| formula | symmetry | theory | remark | result |
|---|---|---|---|---|
| Ca2B2O5 | P-1 | r²SCAN | - | me* 0.55 m₀ |
| B2 nickel monoaluminide | - | r²SCAN | metallic, and in good metals electrons carry most of the heat | κe (Wiedemann–Franz, 300 K) 130 W/(m K); ratio of bulk to shear moduli (K/G) 2.09; longitudinal speed of sound 6.93 km/s; transverse elastic wave velocity vt 3.74 km/s; Debye-averaged speed of sound 4.18 km/s; Debye temperature TD 547 K; minimum lattice contribution to the thermal conductivity 1.6 W/(m K) |
| triclinic C30H26CuN4O4 | P-1, triclinic | HSE | - | computed Eg^dir 3.75 eV |
| hexagonal BaAs | P-62m, hexagonal | r²SCAN+rVV10 | - | ab-plane hole mass 2.1 m₀; hole effective mass along c 0.72 m₀ |
| triclinic C11H11NO3 | P-1, triclinic | r²SCAN+rVV10 | - | energy separation between the two highest valence bands 0.25 eV |
| tetragonal Sn2Au4K | I-4c2, tetragonal | r²SCAN | - | Fermi-level density of states g(EF) in the presence of SOC 0.30 per eV per atom |
| BaCaGa4 | Imm2 | r²SCAN | - | magnitude of the Ca quadrupole coupling constant 0.970 MHz; max. NQR freq. (Ca) 0.207 MHz |
| monoclinic UZnRbTe3 | P2_1/m, monoclinic | r²SCAN+rVV10 | - | mean Bader basin volume V_Bader of Rb 29.2 Å³; mean Bader basin volume V_Bader of Zn 16.3 Å³; mean Bader basin volume V_Bader of U 24.1 Å³; mean Bader basin volume V_Bader of Te 47.2 Å³ |